Within r²SCAN+D4, orthorhombic BiIO2Sr (space group Cmcm, #63) (+1% biaxial strain in the (010) plane) is found to have a total (electronic + ionic) dielectric constant of 13.
CuAu-ordered GaAlN2 (space group P-4m2) (+3% biaxial strain in the (110) plane) was studied in PBEsol+D3, where its computed band gap equals 2.4 eV.